HSE06 predicts that a neutral missing tungsten atom (site 4 of 6) in HfTiW14 (space group Cmmm, #65) (pure-element reservoirs, 32-atom supercell) (remark: doubtful: it includes the strain energy of another functional's geometry) has a defect formation energy of 4.6 eV.
LDA gives a neutral missing francium atom in Fr2NaAsBr6 (space group Fm-3m, #225) (pure-element reservoirs, 40-atom supercell) (remark: doubtful: it includes the strain energy of another functional's geometry) a defect formation energy of 5.0 eV.
HSE06 predicts that a neutral interstitial copper atom in In3Al4AsSb6 (space group R3m, #160) (pure-element reservoirs, 42-atom supercell) (remark: doubtful: it includes the strain energy of another functional's geometry) has a defect formation energy of 1.7 eV.
HSE06 gives a neutral interstitial carbon atom in AuAl (space group P4/nmm, #129) (supercell of 32 atoms, under aluminum-rich conditions) (remark: doubtful: it includes the strain energy of another functional's geometry) a defect formation energy of 2.8 eV.
LDA predicts that a neutral F interstitial in MgTe (space group R-3m) (28-atom cell, Mg-rich) (remark: doubtful: it includes the strain energy of another functional's geometry) has a defect formation energy of -3.0 eV.
HSE06 gives a neutral Rh vacancy (site 2 of 2) in RuRh3Al4 (space group Pmmm) (32-atom cell, from the pure elements) (remark: doubtful: it includes the strain energy of another functional's geometry) a defect formation energy of 3.2 eV.
vdW-DF-C09 gives a neutral interstitial oxygen atom in InSbCl6 (space group P312, #149) (pure-element reservoirs, 24-atom supercell) (remark: doubtful: it includes the strain energy of another functional's geometry) a defect formation energy of 0.4 eV.
r²SCAN predicts that a neutral Si vacancy in LaRh6Si3Sb (space group P-6m2) (33-atom cell, from the pure elements) has a defect formation energy of 3.3 eV.
HSE06 gives a neutral zinc interstitial in LaIr3Zn2 (space group P6/mmm, #191) (pure-element reservoirs, 36-atom supercell) (remark: doubtful: it includes the strain energy of another functional's geometry) a defect formation energy of -0.8 eV.
PET-MAD-S 1.6 (machine-learned potential) gives a neutral missing gold atom (8-fold site) in Au8Ga2Sb (space group P-1, #2) (pure-element reservoirs, 33-atom supercell) a defect formation energy of -0.2 eV.
PBEsol gives a neutral interstitial lithium atom in CsICl6 (space group R-3m, #166) (pure-element reservoirs, 32-atom supercell) (remark: doubtful: the cell's symmetry or starting geometry may have kept it from a lower structure) a defect formation energy of -2.3 eV.
r²SCAN predicts that a neutral yttrium-on-gallium antisite defect in YCu2Ga2 (space group I4/mmm, #139) (pure-element reservoirs, 25-atom supercell) has a defect formation energy of 2.0 eV.